Computed values

r2SCAN predicts that monoclinic MgZnCd5Te7 (space group Cm) (at 2 GPa) has an atomic volume of 32.5 Å³/atom.

HSE06 gives tetragonal Y3Sc2GaN6 (space group P4/mmm) an atomic volume of 12.8 Å³/atom.

OFR2 predicts that CrB-type yttrium monosilicide has an atomic volume of 21.3 Å³/atom.

TPSSh predicts that Cs3K2AgSb2 (space group R-3m) (-3% biaxial strain in the (0001) plane) has an atomic volume of 40.6 Å³/atom.

PBEsol predicts that monoclinic ZnPbBiSb (space group Cc) has an atomic volume of 33.8 Å³/atom.

r2SCAN gives Zn2SSe (space group Pmc21) an atomic volume of 21.1 Å³/atom.

BEEF-vdW gives ZrS2 (space group P63mc) an atomic volume of 24.9 Å³/atom.

PBEsol gives CdHgSn2S2 (space group Pm) an atomic volume of 25.0 Å³/atom.